rev-vdW-DF2 gives pyrrole adsorbed on bare NiAl(110) (not dissociated, surface concentration 1.08E14 cm-2) (remark: the same calculation in r2SCAN+rVV10 missed its lab check) an Ead (negative values indicate attraction to the surface) of -0.59 eV. HSE06-D3//r2SCAN+rVV10 predicts that InCl3 adsorbed on Si(100)-(2×1), with one OH and one H on each dimer, and every OH on the same side of the row (coverage 0.85 per nm², intact) (remark: not checked against measurements; counts from the monomer, though the vapour can be largely dimers) has an Ead (negative values indicate attraction to the surface) of -1.55 eV. RPBE-D3//r2SCAN+rVV10 predicts that atomic O adsorbed on fluorinated rutile SnO2(110), with 4.7 terminal F and 4.7 bridging F per nm² (coverage 0.78 per nm²) (remark: not checked against measurements; depends on the slab's thickness) has an Ead (negative values indicate attraction to the surface) of -0.35 eV and an Ead referenced to 0.5 O₂ of 2.54 eV. r2SCAN+rVV10//rev-vdW-DF2 predicts that MoH2Cp2 adsorbed on Mo(110) precovered with 1.7 (Cp) per nm² (1.75 nm² cell) (remark: the same calculation in rev-vdW-DF2 missed its lab check on clean surfaces) has an adsorption energy, with more negative values meaning stronger binding of -4.60 eV. r2SCAN+rVV10 gives CNMe adsorbed on α-cristobalite SiO2(101) with 4.9 single silanols per nm² (not dissociated, surface concentration 0.61E14 cm-2) (remark: this method missed its lab check) an Ead (negative values indicate attraction to the surface) of -0.68 eV. r2SCAN+rVV10 gives MeOH adsorbed on amorphous Al2O3 with 7.2 F per nm² (not dissociated, surface concentration 0.90E14 cm-2) (remark: not checked against measurements; one small patch, and a learned potential made the glass; the surface is metastable, as it has a lower form) an Ead (negative values indicate attraction to the surface) of -1.58 eV. rev-vdW-DF2 gives adsorbed CH₃NC(CH₃)NCH₂ on Al₃Sc(111) (mixed Al/Sc termination, N precoverage 12.1 nm⁻²) (A = 1.16 nm²) (remark: this method missed its lab check on clean surfaces; the surface itself rearranges; the layer has a lower arrangement that the search missed; may include a further rebuilding of the surface) an adsorption energy, with more negative values meaning stronger binding of -4.46 eV and an adsorption energy penalty vs. the clean surface (positive = weaker binding) of -1.38 eV. RPBE-D3//r2SCAN+rVV10 predicts that Co(CO)₃(NO)-adsorbed hydroxylated anatase TiO₂ (001) surface, 4.7 terminal OH groups/nm² (not dissociated, surface concentration 0.78E14 cm-2) (remark: not checked against measurements; the real surface's reconstruction is left out) has an Ead (negative values indicate attraction to the surface) of -0.55 eV. optB88-vdW gives CH₄ on unpassivated C54-TiSi₂(001) (not dissociated, surface concentration 0.64E14 cm-2) (remark: not checked against measurements; the thin slab distorts; the surface is metastable, as it has a lower form) an Ead (negative values indicate attraction to the surface) of -0.31 eV. rev-vdW-DF2 predicts that CH3I adsorbed on Si-terminated Mo3Si(110) (remark: this method missed its lab check) has an adsorption energy, with more negative values meaning stronger binding of -0.77 eV and a formation energy relative to CH₄(g), HI(g) and H₂(g) of -0.11 eV. RPBE//rev-vdW-DF2 predicts that WI₃ adsorbed on the W(110) surface (remark: the same calculation in rev-vdW-DF2 missed its lab check; a bond is so stretched that an adsorbate may be little more than its pieces; some starts fell apart, so it may be short-lived) has an adsorption energy, with more negative values meaning stronger binding of -5.57 eV and a reaction energy of formation from solid tungsten, gaseous HI and gaseous H₂ of -4.19 eV. RPBE-D3//r2SCAN+rVV10 predicts that EtOH adsorbed on chlorinated monoclinic HfO2(-111), with 2.3 terminal Cl and 6.9 bridging Cl per nm² (coverage 0.76 per nm², intact) (remark: not checked against measurements) has an Ead (negative values indicate attraction to the surface) of -0.35 eV. RPBE//rev-vdW-DF2 gives atomic iodine on the silicon-terminated (112) face of tetragonal MoSi₂ precovered with oxygen at 14.5 atoms/nm² (A = 1.24 nm²) (remark: the same calculation in rev-vdW-DF2 missed its lab check on clean surfaces; the surface itself rearranges; the layer has a lower arrangement that the search missed; may include a further rebuilding of the surface) an adsorption energy, with more negative values meaning stronger binding of -2.26 eV and an adsorption energy penalty vs. the clean surface (positive = weaker binding) of 0.06 eV. r2SCAN+rVV10//rev-vdW-DF2 gives SiO surface species on a CoSi₂(111) slab with silicon termination (remark: the same calculation in rev-vdW-DF2 missed its lab check) an adsorption energy, with more negative values meaning stronger binding of -2.85 eV and a formation energy relative to H₂O(g), SiH₄(g) and H₂(g) of -1.09 eV. r2SCAN+rVV10 gives CH₄(ads) on clean Pd(111) (not dissociated, surface concentration 0.95E14 cm-2) (remark: this method missed its lab check) an Ead (negative values indicate attraction to the surface) of -0.25 eV. RPBE gives CN(ads) on clean Cu(111) (not dissociated, surface concentration 1.14E14 cm-2) (remark: the same calculation in r2SCAN+rVV10 missed its lab check) an Ead (negative values indicate attraction to the surface) of -3.32 eV. RPBE-D3//r2SCAN+rVV10 gives trisilylamine adsorbed on β-Si3N4(0001) with 6.0 NH2 and 6.0 NH per nm² (not dissociated, surface concentration 0.67E14 cm-2) (remark: not checked against measurements) an Ead (negative values indicate attraction to the surface) of -0.50 eV. optB88-vdW//rev-vdW-DF2 gives HCN adsorbed on Ir(111) precovered with 6.8 CN per nm² (1.03 nm² cell) (remark: the same calculation in rev-vdW-DF2 missed its lab check on clean surfaces; the search may have missed a lower arrangement of the layer) an adsorption energy, with more negative values meaning stronger binding of -1.49 eV and an adsorption energy penalty vs. the clean surface (positive = weaker binding) of -0.21 eV. vdW-DF2 predicts that Ta(NtBu)(NEt2)3 adsorbed on TiN(111), with a full layer of O in the places of the next N, and H on one O in three (not dissociated, surface concentration 0.62E14 cm-2) (remark: not checked against measurements; an idealized termination; at best metastable, as a reacted form is lower in r2SCAN+rVV10) has an Ead (negative values indicate attraction to the surface) of -1.17 eV. optB88-vdW//rev-vdW-DF2 gives Ru(PF₃)₅ adsorbed on the Ru(0001) surface precovered with 3.8 × 10^14 N atoms/cm² (A = 1.59 nm²) (remark: the same calculation in rev-vdW-DF2 missed its lab check on clean surfaces) an adsorption energy, with more negative values meaning stronger binding of -0.89 eV and an adsorption energy penalty vs. the clean surface (positive = weaker binding) of -0.15 eV. optB88-vdW//rev-vdW-DF2 gives Mo(N(CH3)2)4 adsorbed on Mo/N-terminated β-Mo2N(001) (remark: the same calculation in rev-vdW-DF2 missed its lab check) an adsorption energy, with more negative values meaning stronger binding of -4.11 eV and a formation energy taking Mo(s), CH₄(g), NH₃(g) and H₂(g) as the reference states of 4.72 eV. RPBE-D3//r2SCAN+rVV10 predicts that benzene adsorbed on hydroxylated monoclinic ZrO2(-111), with 4.5 bridging OH per nm² (coverage 0.75 per nm², intact) (remark: not checked against measurements) has an Ead (negative values indicate attraction to the surface) of -0.74 eV. r2SCAN+rVV10 predicts that CoCp(CO)2 adsorbed on bare AlN(10-10) (not dissociated, surface concentration 1.08E14 cm-2) (remark: not checked against measurements) has an Ead (negative values indicate attraction to the surface) of -3.56 eV. ωB97M-V//r2SCAN+rVV10 gives pyridine adsorbed on bare Si0.5Ge0.5(100), with buckled dimers (p(2×2)) (not dissociated, surface concentration 0.82E14 cm-2) (remark: the same calculation in r2SCAN+rVV10 missed its lab check; one random arrangement of the alloy) an Ead (negative values indicate attraction to the surface) of -2.02 eV. RPBE-D3//r2SCAN+rVV10 predicts that O₃ over hydroxylated h-La₂O₃(0001) (hexagonal, 10.0 OH per nm²) (not dissociated, surface concentration 0.83E14 cm-2) (remark: not checked against measurements; one of several forms of this termination; the surface is metastable, as it has a lower form) has an Ead (negative values indicate attraction to the surface) of -0.65 eV. r2SCAN+rVV10 predicts that hexafluoroacetylacetone (enol) adsorbed on bare β-Ga2O3(010) (not dissociated, surface concentration 0.73E14 cm-2) (remark: not checked against measurements; the surface is metastable, as it has a lower form; at best metastable, as a reacted form is lower in r2SCAN+rVV10; a bond of the surface opens) has an Ead (negative values indicate attraction to the surface) of -2.53 eV. RPBE//rev-vdW-DF2 gives Ni(tmeda)Cl2 adsorbed on Ni/Si-terminated NiSi(111) precovered with 2.6 H per nm² (1.54 nm² cell, tmeda: tetramethylethylenediamine) (remark: the same calculation in rev-vdW-DF2 missed its lab check on clean surfaces; an adsorbed state may be short-lived; may be bound too weakly, as this method favours another spin) an adsorption energy, with more negative values meaning stronger binding of -0.07 eV. RPA@PBEsol//r2SCAN+rVV10 gives SiCl4 adsorbed on diamond(111), with one H on each top C atom (coverage 1.14 per nm², intact) (remark: not checked against measurements) an Ead (negative values indicate attraction to the surface) of -0.25 eV. RPBE-D3//r2SCAN+rVV10 gives SiHMe3 adsorbed on 4H-SiC(0001), with one OH on each top Si atom (not dissociated, surface concentration 1.02E14 cm-2) (remark: not checked against measurements; an idealized termination) an Ead (negative values indicate attraction to the surface) of -0.36 eV. rev-vdW-DF2 predicts that CH₄(ads) on clean Rh(111) (not dissociated, surface concentration 1.01E14 cm-2) (remark: the same calculation in r2SCAN+rVV10 missed its lab check) has an Ead (negative values indicate attraction to the surface) of -0.14 eV. RPBE//rev-vdW-DF2 gives Al(CH2CHCH2)I2 adsorbed on Al/Rh-terminated RhAl(110) (remark: the same calculation in rev-vdW-DF2 missed its lab check; some starts fell apart, so it may be short-lived) an adsorption energy, with more negative values meaning stronger binding of -1.79 eV and a formation energy taking Al(s), CH₄(g), HI(g) and H₂(g) as the reference states of 0.02 eV. rev-vdW-DF2 gives AlMeCl2 adsorbed on bare cubic TaN(100), distorted (not dissociated, surface concentration 0.65E14 cm-2) (remark: the same calculation in r2SCAN+rVV10 missed its lab check; the thin slab distorts; counts from the monomer, though the vapour can be largely dimers; the surface is metastable, as it has a lower form) an Ead (negative values indicate attraction to the surface) of -2.78 eV.